First-principles data

## monoclinic HfO2(-111) hydroxylated to 2.3 OH/nm² at terminal sites and 2.3 OH/nm² at bridging sites, tetrakis(ethylmethylamido)hafnium adsorbed, A = 1.31 nm², P = 10 Pa
transition-state theory on rev-vdW-DF2//r²SCAN+rVV10 results
remark: not checked against measurements
log10 of the equilibrium fractional coverage of the molecular (non-dissociated) precursor state at 250 °C, ignoring its reactions: -6.1

## bare (110) face of tungsten, reaction WF6 → WF5* + F* at a full inhibitor layer of bis(dimethylamino)dimethylsilane (bound by SiMe2(NMe2)2 → SiC4H12N* + C2H6N*; 1.3 per nm²), less one molecule per cell,, 1.48 nm² surface unit cell
rev-vdW-DF2//r²SCAN+rVV10 results
remark: not checked against measurements
transition-state energy referenced to the reactants at infinite separation: -1.93 eV
surface reaction barrier starting from the adsorbed state: 0.42 eV
ΔE_TS = E_TS(with inhibitor) − E_TS(without inhibitor), best site on each surface: -0.36 eV

## methylated a-SiO2 slab modeling SiOCH, bearing 2.8 Si-CH3 groups and 1.4 OH groups per nm², Co(CO)3(NO) adsorbed on a full inhibitor layer of (dimethylamino)trimethylsilane (bound by SiMe3(NMe2) + H* → SiC3H9* + C2H7N; 0.7 per nm²), 1.45 nm² surface unit cell
optB88-vdW//r²SCAN+rVV10 results
remark: not checked against measurements; one patch of a glass that a learned potential made; the slab may have a lower form
molecular ΔE_ads (negative for binding): -0.73 eV

## TiN(111), with a full layer of F in the places of the next N, reaction Ru(dmbd)(CO)3 → Ru(dmbd)(CO)2* + CO (Ru(dmbd)(CO)3 = tricarbonyl(2,3-dimethylbutadiene)ruthenium), 0.93 nm² cell
RPBE//r²SCAN+rVV10 results
remark: r2SCAN+rVV10 missed its lab check on barriers; a higher saddle may lie on the way
surface reaction barrier starting from the adsorbed state: 1.91 eV
transition-state energy referenced to the reactants at infinite separation: 2.20 eV

## bare (0001) face of ruthenium, reaction [C4H10O3Si]H* + RuO4 → [C4H10O3Si]ORuO2(OH)* at a full inhibitor layer of butyltrihydroxysilane (bound by Si(nBu)(OH)3 → SiC4H11O3* + ½ H2; 5.1 per nm²), A = 1.57 nm², P = 10 Pa
transition-state theory on r²SCAN+rVV10 results
remark: not checked against measurements; the adsorbed precursor is ionized, so this holds only at about one per cell; with estimated vibrations
log10 of the net rate per site in s⁻¹ at 150 °C, ignoring competing reactions: -6.7
log10 of the net rate per site in s⁻¹ at 250 °C, ignoring competing reactions: -5.4
log10 of the net rate per site in s⁻¹ at 350 °C, ignoring competing reactions: -4.6